DFT results

PBEsol ΔSCF on r²SCAN+rVV10 geometries predicts that a Br atom (no bond to the surface; accepting 4 H bonds from N) of reacted HBr (split into Br (with no bond to the surface) and H (on N)) on NH$_2$/H-terminated AlN(10$\bar{1}$0) (one NH$_2$ on each top-layer Al, one H on each top-layer N) (coverage = 1.08/nm2) (remark: its lab check passed, but had no case like this; other products may be lower) has a binding energy E$_b$ of the bromine 3d5/2 level with respect to the vacuum level of the surface without adsorbates (calibrated to one measured line) of 71.82 eV.
PBEsol ΔSCF on r²SCAN+rVV10 geometries predicts that a Br atom (bonded to Br, and to Hf of the surface) of intact adsorbed Br2 on hydroxyl-covered monoclinic HfO$_2$($\bar{1}$11) with OH densities of 2.3 nm⁻² (terminal) and 2.3 nm⁻² (bridging) (coverage = 0.76/nm2) (remark: its lab check passed, but had no case like this; less sure, as electrons probably drifted into a level that the hole pulls down) has a binding energy E$_b$ of the bromine 3d5/2 level with respect to the vacuum level of the surface without adsorbates (calibrated to one measured line) of 75.39 eV.
PBEsol ΔSCF on r²SCAN+rVV10 geometries predicts that a Br atom (bonded to Si of the surface) of reacted HBr (split into Br (on Si) and H (on Si)) on Si(111)-2×2 with adatoms plus rest atoms, clean (coverage = 0.65/nm2) (remark: its lab check passed, but had no case like this; the real surface's full reconstruction is left out; other products may be lower) has a binding energy E$_b$ of the bromine 3d5/2 level with respect to the vacuum level of the surface without adsorbates (calibrated to one measured line) of 73.89 eV.